When thermal ALD cycle Ru(EtCp)2/purge/(CH₃)₂NNH₂/purge for Ru growth on Ru(0001) (doses: 10 Pa for 2 s then 100 Pa for 10 s, with 5 s purges) is calculated with a mean-field microkinetic model on RPBE//rev-vdW-DF2 (worse than guessing on published processes) (remark: this model missed its lab check; the model has no sink for the precursor's carbon, so any that stays limits growth; no growth of Ru; that may be false, as this functional puts deposition too far uphill), the net Ru growth per cycle (300 °C) is 0.00 atoms/nm² and the net Ru growth per cycle (400 °C) is 0.00 atoms/nm².